Simulation summary

Fe₂Co₃Pt₄ (space group C2/m) was studied in DFT (r2SCAN), where its Fe-projected spin moment magnitude from a calculation with spin-orbit coupling equals 3.31 μB, its Co-projected spin moment magnitude from a calculation with spin-orbit coupling equals 2.08 μB, its Pt-projected spin moment magnitude from a calculation with spin-orbit coupling equals 0.38 μB and its total spin moment (SOC included) equals 13.71 μB per formula unit.
Within DFT (r2SCAN), WPd3Pt4 (space group I4/mmm) is found to have an unscreened Drude plasma frequency ħω_p of 4.06 eV, a smallest eigenvalue of the unscreened plasma frequency tensor of 3.69 eV, a −ε1/ε2 at 633 nm of 0.48, a solar absorptance αs (opaque) of 30 %, a VLT (10 nm film) of 16 % and a width of the hyperbolic region of 0.00 eV.